Calculated properties

Compound & System & Functional & Remark & Electron affinity [eV] \\
\hline
ordered CdS0.5Se0.5 & freestanding sheet & DFT-PBEsol & doubtful & 4.59 \\